{"compound": "Hf4AuSnN2 (11-20)", "space_group": "P-6m2", "system": "t_film = 4.8 Å", "method": "GGA-PBEsol", "surface energy per unit area [J m-2]": 1.86}
{"compound": "CaAuInGa (100)", "space_group": "C2/m", "system": "t_film = 5.2 Å", "method": "GGA-PBEsol", "mean nearest-neighbour distance [Å]": 2.784, "geometric slab thickness excluding atomic radii [Å]": 3.545, "shortest interatomic distance [Å]": 2.615}